Simulation summary

Al-doped 180° (010) domain wall (Al on the Hf site) in the polar orthorhombic Pca2_1 phase of HfO2, polar layers in register with the tetragonal pattern kept, -1% biaxial strain normal to the polar axis, -1 charge state, defect at non-polar parent-cell coordinates (0, 0, 0), one defect per 53 Å² wall area by r2SCAN on r2SCAN+rVV10 geometries (remark: not checked against measurements; the wall slides freely from some places; the wall is held partway through a step, so it depends on the defects' spacing; uncorrected for its images' field, which can attract the wall) => domain-wall binding energy of the defect (positive = bound) 0.237 eV
Sr substituting for Pb at the 180° domain wall on (110) in tetragonal PbTiO3, a and b constrained to SrTiO3 substrate values, total defect charge q = 0, defect at x, y, z = (0, 0, 0) in the non-polar parent phase cell, one per 91 Å² of wall area by r2SCAN+rVV10 (remark: not checked against measurements) => domain-wall binding energy of the defect (positive = bound) 0.096 eV, absolute energy difference between the two domains 0.000 eV
Sc substituting for Ga at the 180° domain wall on (11-20) in wurtzite GaN, armchair-oriented inversion boundary, net defect charge 0 e, 114 Å² of interface per defect by HSE06 on r2SCAN+rVV10 geometries (remark: not checked against measurements) => domain-wall binding energy of the defect (positive = bound) 0.107 eV, absolute energy difference between the two domains 0.000 eV
N in place of O at the head-to-tail 90° domain wall on (101) in tetragonal PbTiO3, charge -1, defect at (0.5, 0, 0.5) of the non-polar parent's cell, one defect per 89 Å² of wall by r2SCAN+rVV10 (remark: not checked against measurements; the periodic cell distorts the wall's potential step; uncorrected for its images' field, which can attract the wall) => domain-wall binding energy of the defect (positive = bound) 0.054 eV, absolute energy difference between the two domains 0.000 eV
an interstitial O at the 180° domain wall on (100) in polar orthorhombic (Pca21) Hf0.5Zr0.5O2, with the tetragonal pattern reversed and the polar layers in register, cations ordered in planes that alternate along c, charge -2, defect at (0, 0, 0.5) of the non-polar parent's cell, one defect per 51 Å² of wall by HSE06 on r2SCAN+rVV10 geometries (remark: not checked against measurements; the extra O can hold its layer partly reversed; the wall slides freely from some places; uncorrected for its images' field, which can attract the wall) => domain-wall binding energy of the defect (positive = bound) 0.406 eV
N-doped 180° (010) domain wall (N on the O site) in the polar orthorhombic Pca2_1 phase of HfO2, with the tetragonal pattern kept and the polar layers in register, at +1% biaxial strain across the polar axis, charge -1, defect at (0.25, 0.75, 0.25) of the non-polar parent's cell, 3-fold O site, one defect per 53 Å² of wall by PBEsol on r2SCAN+rVV10 geometries (remark: not checked against measurements; uncorrected for its images' field, which can attract the wall) => domain-wall binding energy of the defect (positive = bound) 0.104 eV, absolute energy difference between the two domains 0.001 eV